First-principles data

At the DFT (PBEsol) level, a neutral Al-on-Ca antisite (20-fold site) in Ca3Pt7Al2 [C2/m] (36-atom cell, from the pure elements) shows a formation energy of 2.22 eV.

At the HSE06 hybrid DFT level, a neutral platinum-site vacancy (V_Pt) in Sc3Pt2Au [P4/mmm] (24-atom supercell, elemental reference states) (remark: doubtful: it includes the strain energy of another functional's geometry) shows a formation energy of 2.89 eV.

At the SevenNet-l3i5 (machine-learned potential) level, neutral copper in an interstitial position (Cu_i) in ordered Sn0.125Ge0.25Si0.625 [P-42m] (32-atom supercell, elemental reference states) shows a formation energy of 1.11 eV.

At the HSE06 hybrid DFT level, a neutral selenium-site vacancy (V_Se) in Mg2Cd2S3Se [Cmmm] (32-atom supercell, elemental reference states) (remark: doubtful: it includes the strain energy of another functional's geometry) shows a formation energy of 2.84 eV.

According to DFT (PBEsol), a neutral neodymium-site vacancy (V_Nd) in NdTl3 [Pm-3m] (Nd-rich limit, 32-atom supercell) has a formation energy of 2.47 eV.

According to SOGGA, a neutral barium-site vacancy (V_Ba) in barium zinc oxysulfide [Pca21] (32-atom supercell, elemental reference states) (remark: doubtful: it includes the strain energy of another functional's geometry) has a formation energy of 7.18 eV.

According to r2SCAN meta-GGA, a neutral nitrogen-site vacancy (V_N) (next to 3 Mg and 3 Nb) in Mg4ZrNb3N8 [R-3m] (32-atom supercell, elemental reference states) has a formation energy of 3.09 eV.

According to HSE06 hybrid DFT, a neutral Li interstitial in Na3Mg2BiO6 [C2/m] (36-atom cell, from the pure elements) (remark: doubtful: it includes the strain energy of another functional's geometry) has a formation energy of 0.08 eV.